{"formula": "zinc-blende GaAs", "sg": "F-43m", "case": "B–Ga defect pair (BGa–GaAs), charge -1, spin 1/2, about Cs symmetry, nucleus: As with 4 Ga at 2.45 to 2.51 Å, 3.95 Å from the atom with the most spin, mean of 2 alike", "xc": "DD-PBE0 on HSE06 geometries", "⁷⁵As NQCC [MHz]": 22.8, "net spin within the atom's Voronoi cell [electrons]": 0.075}